Simulation summary

The etch step (*Ge)3GeBr + H(g) → (*Ge)2GeHBr + *Ge• (H• breaking the Ge-Ge back bond) on Br-Ge(111) surface with each top Ge atom singly terminated (1.25 nm² cell) was studied in r2SCAN+rVV10 (remark: the saddle may be that of another motion), where its Ge-H distance at the transition state (a bond that the reaction forms) equals 3.50 Å, its Ge-Ge distance at the transition state (a bond that the reaction breaks) equals 2.43 Å and its lower bound on the transition state's imaginary frequency equals 384 cm-1.